{"compound": "Hg3Zn2Te5", "space_group": "Imm2", "method": "DFT (r2SCAN)", "remark": "doubtful: the gap is so narrow that the bands may be inverted", "directionally averaged hole effective mass (harmonic mean) [mₑ]": 0.062}
{"compound": "Al5In3P3As2Sb3", "space_group": "Pm", "method": "DFT (r2SCAN)", "directionally averaged hole effective mass (harmonic mean) [mₑ]": 0.207, "mixing enthalpy with respect to Pm In8P3As2Sb3 and Pm Al8P3As2Sb3 [meV per atom]": 16.92}